Calculated properties

compound  space group  functional  result
Sr2Ir3AuGe4  P-4m2  r²SCAN  resistivity times mean free path along worst axis 33.0 ×10⁻¹⁶ Ω m²
Hf4NiZn3  P4/mmm  r²SCAN  resistivity times mean free path along worst axis 98.6 ×10⁻¹⁶ Ω m²
La2RuIn8  P4/mmm  r²SCAN  resistivity times mean free path along worst axis 34.2 ×10⁻¹⁶ Ω m²
MgTiCuIn  P4mm  r²SCAN  resistivity times mean free path along worst axis 23.0 ×10⁻¹⁶ Ω m²; spin polarisation of current -30 %
Ca2PdZn  P21/m  r²SCAN  resistivity times mean free path along worst axis 22.2 ×10⁻¹⁶ Ω m²
Zr2Co2Ga  C2/c  r²SCAN  resistivity times mean free path along worst axis 34.3 ×10⁻¹⁶ Ω m²
CaAu4ZnAl2  R-3m  r²SCAN  resistivity times mean free path along worst axis 22.3 ×10⁻¹⁶ Ω m²
HfNi6Sn  P4/mmm  r²SCAN  resistivity times mean free path along worst axis 34.1 ×10⁻¹⁶ Ω m²
LiEu2Pd4Si3  P-4m2  r²SCAN  resistivity times mean free path along worst axis 27.0 ×10⁻¹⁶ Ω m²
Cs2HgOH  P21/m  r²SCAN+rVV10  resistivity times mean free path along worst axis 221 ×10⁻¹⁶ Ω m²
Ta2NiZn3  P63/mmc  r²SCAN  resistivity times mean free path along worst axis 17.8 ×10⁻¹⁶ Ω m²; spin polarisation of current 36 %
V2CrNiIr2Al2  P-4m2  r²SCAN  resistivity times mean free path along worst axis 18.6 ×10⁻¹⁶ Ω m²; spin polarisation of current 35 %
Zr4InSnN2  P-6m2  r²SCAN  resistivity times mean free path along worst axis 29.2 ×10⁻¹⁶ Ω m²
Pd6Ag3Ga  P21/m  r²SCAN  resistivity times mean free path along worst axis 17.9 ×10⁻¹⁶ Ω m²
ScNiRhGe3  I4/mmm  r²SCAN  resistivity times mean free path along worst axis 24.6 ×10⁻¹⁶ Ω m²
LaRuGe2Si  I4mm  r²SCAN  resistivity times mean free path along worst axis 21.9 ×10⁻¹⁶ Ω m²